Simulation summary

SOGGA11 run on orthorhombic Pd5CoGeSi2 in #38 finished: average DOS within approximately ±0.2 eV of the Fermi level = 0.496 states/eV per atom
DFT-PBEsol run on Mg4Au4Cd3Ga in P-43m (remark: doubtful) finished: average DOS within approximately ±0.4 eV of the Fermi level = 0.433 states/eV per atom
DFT-PBEsol run on LuZnPO in R-3m, -0.8% uniaxial strain along [1-100] (remark: doubtful) finished: static relative permittivity = 18.7
DFT (LDA) run on tetragonal Ba2H2BrI in #99 finished: static relative permittivity = 9.7
mBEEF run on hexagonal HgCdCs2Sb2 in #187 finished: E_form = -0.52 eV atom⁻¹
r²SCAN+D3(BJ) run on trigonal MoW3S4Te4 in #156, -1% (0001) biaxial strain (remark: without LO-TO splitting) finished: top zone-centre optical mode = 426 cm^-1
DFT-r2SCAN run on cubic Zn3Ge in #221 finished: E_form = 0.19 eV atom⁻¹
DFT-r2SCAN run on orthorhombic Ga4PAsSb2 in #25, -0.75% axial strain in the [010] direction (remark: without LO-TO splitting) finished: top zone-centre optical mode = 331 cm^-1